crystal, symmetry, theory, calculated density [g/cc], decomposition energy (negative if stable) [meV per atom], atomization energy per atom [eV/atom]
TlKRb2F6, "Fm-3m, no. 225", DFT-r2SCAN, 4.39, 26, 3.61